First-principles data

aqueous reaction of water with the GaP model cluster Ga(OH)2(H2O)-PH2 that breaks the Ga–P bond, 3 extra explicit H2O, pure water, hydrolysis reaction
functional: ωB97M-V/C-PCM//B3LYP-D4
remark: this method missed its lab check; in ωB97M-V/SMD it lies below a neighboring minimum, so is no barrier from that side; includes the metal's uptake of water; the metal may hold too few waters
relative free energy of TS2 at 25 °C (Ga-P cleavage, separated reactants taken as zero): -1.5 kJ mol⁻¹

the aqueous cleavage of the Si-N bond of Si(NH2)2(OH)-NHSiH3 (a cluster model of silicon nitride) by H2O2 (keeping its O-O bond), 3 further explicit waters, etchant at 1 mol/L, associative path
functional: PBE0-D3(BJ)/SMD//B3LYP-D4
remark: this method missed its lab check; in ωB97M-V/SMD it lies below a neighboring minimum, so is no barrier from that side
Gibbs free energy of the second transition state (H transfer) relative to the separated reactants at 25 °C: 14.6 kJ mol⁻¹

aqueous Si-O scission with HCl as the etching species (SiF3-OSi(OH)3 cluster for SiO2), associative route in 1 M pre-associated etchant with 3 extra explicit solvent waters
functional: PBE0-D3(BJ)/SMD//B3LYP-D4
remark: this method missed its lab check; in ωB97M-V/SMD it lies below a neighboring minimum, so is no barrier from that side
Gibbs free energy of the second transition state (H transfer) relative to the separated reactants at 25 °C: 58.6 kJ mol⁻¹

acid hydrolysis of the Si–C bond in Si(OH)3-CH2CH2SiH3 (a cluster model of SiC or SiCO) by H3O⁺ in aqueous solution, dissociative route in 1 M etchant with 3 extra explicit solvent waters
functional: ωB97M-V/C-PCM//B3LYP-D4
remark: this method missed its lab check; no saddle was found, so a constrained structure stands in for it; probably too high, as the hydronium must stay beside the bond
ΔG‡ of TS2 (Si–O bond making with H transfer, 25 °C) measured from the separated reactants: 113.2 kJ mol⁻¹

Si–Si oxidation by HO2⁻(aq) in silicon modeled as the SiF3-SiH3 cluster, stepwise oxidation mechanism, 3 additional explicit waters, etchant concentration 1 mol/L
functional: ωB97M-V/SMD//B3LYP-D4
remark: this method missed its lab check; in ωB97M-V/SMD it lies below a neighboring minimum, so is no barrier from that side
ΔG‡ of TS2 (2 H transfers) measured from the separated reactants at 25 °C: 7.9 kJ mol⁻¹
Gibbs free energy of the fourth transition state (Si-O bond cleavage) relative to the separated reactants at 25 °C: -37.9 kJ mol⁻¹

aqueous cleavage of the B-O bond of B(OH)2-OPO(OH)2 (a cluster model of borophosphosilicate glass) by water, associative mechanism, in pure water, 3 extra water molecules treated explicitly
functional: ωB97M-V/SMD//B3LYP-D4
remark: this method missed its lab check; in ωB97M-V/SMD it lies below a neighboring minimum, so is no barrier from that side
Gibbs free energy of the second transition state (H transfer) relative to the separated reactants at 25 °C: 1.4 kJ mol⁻¹

HF-facilitated water attack on cluster-modeled SiO2 (Si(OH)2F-OSiH3) with Si-O bond rupture in an aqueous medium, with 3 extra explicit water molecules and 1 M etchant, via an associative route
functional: ωB97M-V/SMD//B3LYP-D4
remark: this method missed its lab check; in ωB97M-V/SMD it lies below a neighboring minimum, so is no barrier from that side
Gibbs free energy of the second transition state (H transfer) relative to the separated reactants at 25 °C: 57.7 kJ mol⁻¹

aqueous cleavage of the Si-F bond of Si(OSiH3)3-F (a cluster model of fluorinated SiO2) by water (helped by NH4⁺), with 3 extra explicit water molecules and 1 M etchant, via an associative route
functional: LC-ωPBE-D3(BJ)/SMD//B3LYP-D4
remark: this method missed its lab check; in ωB97M-V/SMD it lies below a neighboring minimum, so is no barrier from that side
Gibbs free energy of the second transition state (H transfer) relative to the separated reactants at 25 °C: 54.3 kJ mol⁻¹

aqueous cleavage of the B-N bond of B(OH)2-NHBH2 (a cluster model of boron nitride) by HF with H3O⁺, associative route in 1 M pre-associated etchant with 3 extra explicit solvent waters
functional: ωB97M-V/SMD//B3LYP-D4
remark: this method missed its lab check; in ωB97M-V/SMD it lies below a neighboring minimum, so is no barrier from that side
Gibbs free energy of the second transition state (H transfer) relative to the separated reactants at 25 °C: 32.0 kJ mol⁻¹

aqueous cleavage of the Si-N bond of Si(OH)2-NH in the ring Si(OH)2NH(SiH2NH) (a cluster model of silicon nitride) by water, associative mechanism, in pure water, 3 extra water molecules treated explicitly
functional: LC-ωPBE-D3(BJ)/SMD//B3LYP-D4
remark: this method missed its lab check; in ωB97M-V/SMD it lies below a neighboring minimum, so is no barrier from that side
G_rel of the second TS (Si–N bond rupture with 3 H transfers, 25 °C, isolated reactants = 0): 31.5 kJ mol⁻¹

aqueous Si-O scission with HF as the etching species (Si(OH)3-OSiH3 cluster for SiO2), with 2 extra explicit water molecules and 1 M etchant, via an associative route
functional: DLPNO-CCSD(T)/CBS//B3LYP-D4 plus ωB97M-V/SMD solvation
remark: this method missed its lab check; in ωB97M-V/SMD it lies below a neighboring minimum, so is no barrier from that side
Gibbs free energy of the second transition state (H transfer) relative to the separated reactants at 25 °C: 53.3 kJ mol⁻¹
ΔG(separated reactants → Si-O cleavage TS3) at 25 °C: 43.0 kJ mol⁻¹

Si-Si bond oxidation by H2O2 in water (silicon cluster model SiH2(OH)-Si(SiH3)3), stepwise oxidation mechanism, 3 additional explicit waters, etchant concentration 1 mol/L
functional: ωB97M-V/C-PCM//B3LYP-D4
remark: this method missed its lab check; in ωB97M-V/SMD it lies below a neighboring minimum, so is no barrier from that side
ΔG‡ of TS2 (2 H transfers) measured from the separated reactants at 25 °C: 78.1 kJ mol⁻¹

bond-breaking attack by aqueous HF, with H3O⁺ present, on the Sn–O bond of the Sn-silicate model cluster Sn(OH)3–OSi(OH)3, pathway with the new ligand coordinating to the metal first, 3 additional explicit waters, preformed etchant complex at 1 mol/L
functional: ωB97M-V/SMD//B3LYP-D4
remark: this method missed its lab check; in ωB97M-V/SMD it lies below a neighboring minimum, so is no barrier from that side; includes the metal's uptake of water; the metal may hold too few waters; forms with a further bridge, which can be much lower, were left out
ΔG‡ of TS2 (2 H transfers) measured from the separated reactants at 25 °C: -64.7 kJ mol⁻¹

ethylenediamine-mediated hydrolysis of the Si–O linkage in the SiO2 model compound Si(OSiH3)2F-OSiH3 under aqueous conditions, with 3 extra explicit water molecules and 1 M etchant, via an associative route
functional: ωB97M-V/SMD//B3LYP-D4
remark: this method missed its lab check; in ωB97M-V/SMD it lies below a neighboring minimum, so is no barrier from that side
Gibbs free energy of the second transition state (H transfer) relative to the separated reactants at 25 °C: 11.0 kJ mol⁻¹

Si–N bond cleavage in Si(CH3)(NH2)2-NHSiH3 (a cluster model of SiCN) by HF2⁻ in aqueous solution, with 3 extra explicit water molecules and 1 M etchant, via an associative route
functional: r2SCAN-D4/SMD//B3LYP-D4
remark: this method missed its lab check; in ωB97M-V/SMD it lies below a neighboring minimum, so is no barrier from that side
ΔG‡ of TS2 (2 H transfers) measured from the separated reactants at 25 °C: 32.4 kJ mol⁻¹
G_rel of the 3rd TS (H transfer, T = 25 °C, zero at separated reactants): 32.8 kJ mol⁻¹

acid hydrolysis of the Si–C bond in Si(CH2SiH3)2F-CH2SiH3 (a cluster model of SiC or SiCO) by H3O⁺ in aqueous solution, direct reaction in 1 M etchant without forming an adduct, 3 extra explicit solvent waters
functional: ωB97M-V/C-PCM//B3LYP-D4
remark: this method missed its lab check; no saddle was found, so a constrained structure stands in for it; probably too high, as the hydronium must stay beside the bond
Gibbs energy of the second transition state relative to the separated reactants (Si-O forms, Si-C breaks and H transfer, 25 °C): 163.9 kJ/mol

breaking of the Si-N bond by F⁻(aq) in silicon nitride modeled as the cluster Si(NHSiH3)2(NH2)-NH2, with 3 extra explicit water molecules and 1 M etchant, via an associative route
functional: ωB97M-V/C-PCM//B3LYP-D4
remark: this method missed its lab check; in ωB97M-V/SMD it lies below a neighboring minimum, so is no barrier from that side
Gibbs free energy of the second transition state (H transfer) relative to the separated reactants at 25 °C: 40.4 kJ mol⁻¹

the aqueous cleavage of the Si-As bond of SiH2(OH)-AsH2 (a cluster model of arsenic-doped silicon) by OH⁻, 3 further explicit waters, etchant at 1 mol/L, associative path
functional: DLPNO-CCSD(T)/CBS//B3LYP-D4 plus ωB97M-V/SMD solvation
remark: this method missed its lab check; in ωB97M-V/SMD it lies below a neighboring minimum, so is no barrier from that side
relative free energy of TS2 at 25 °C (Si-As cleavage, separated reactants taken as zero): -4.4 kJ mol⁻¹

breaking of the Si-O bond in a cluster model of SiO2, Si(OH)2F-OSiH3, by H3PO4 with H3O⁺ participation in the aqueous phase, associative route in 1 M pre-associated etchant with 3 extra explicit solvent waters
functional: PBE0-D3(BJ)/SMD//B3LYP-D4
remark: this method missed its lab check; in ωB97M-V/SMD it lies below a neighboring minimum, so is no barrier from that side
ΔG‡ of TS2 (2 H transfers) measured from the separated reactants at 25 °C: 50.7 kJ mol⁻¹
ΔG(separated reactants → Si-O cleavage TS3) at 25 °C: 59.3 kJ mol⁻¹

the aqueous cleavage of the Si-Si bond of Si(SiH3)(SnH3)(OH)-SiH3 (a cluster model of SiGeSn) by OH⁻, 3 further explicit waters, etchant at 1 mol/L, associative path
functional: PBE0-D3(BJ)/SMD//B3LYP-D4
remark: this method missed its lab check; in ωB97M-V/SMD it lies below a neighboring minimum, so is no barrier from that side
ΔG‡ of TS2 (Si–Si scission, 25 °C) measured from the separated reactants: 25.7 kJ mol⁻¹

aqueous cleavage of the Si-O bond of Si((CH2)3NH2)(OH)2-OSiH3 (a cluster model of a low-k film or a silane's monolayer) by water, associative mechanism, in pure water, 3 extra water molecules treated explicitly
functional: PBE0-D3(BJ)/SMD//B3LYP-D4
remark: this method missed its lab check; in ωB97M-V/SMD it lies below a neighboring minimum, so is no barrier from that side
Gibbs free energy of the second transition state (H transfer) relative to the separated reactants at 25 °C: 60.3 kJ mol⁻¹

the aqueous cleavage of the B-O bond of BF2-OSi(OH)3 (a cluster model of borosilicate glass) by H3PO4, 3 further explicit waters, etchant at 1 mol/L, associative path
functional: ωB97M-V/SMD//B3LYP-D4
remark: this method missed its lab check; in ωB97M-V/SMD it lies below a neighboring minimum, so is no barrier from that side
ΔG‡ of TS2 (2 H transfers) measured from the separated reactants at 25 °C: -15.6 kJ mol⁻¹

aqueous-phase reaction of the [GeF4-F]⁻ anion with water to break the Ge-F bond, associative mechanism, in pure water, 3 extra water molecules treated explicitly
functional: LC-ωPBE-D3(BJ)/SMD//B3LYP-D4
remark: this method missed its lab check; in ωB97M-V/SMD it lies below a neighboring minimum, so is no barrier from that side
Gibbs free energy of the second transition state (H transfer) relative to the separated reactants at 25 °C: -16.1 kJ mol⁻¹

the aqueous cleavage of the Sb-O bond of Sb(OH)2-OSb(OH)2 (a cluster model of the native oxide of a III-V compound of Sb) by H2O2 (keeping its O-O bond), 3 further explicit waters, etchant at 1 mol/L, associative path
functional: ωB97M-V/SMD//B3LYP-D4
remark: this method missed its lab check; no saddle was found, so a constrained structure stands in for it
relative free energy of TS2 at 25 °C (Sb-O cleavage, separated reactants taken as zero): 37.7 kJ mol⁻¹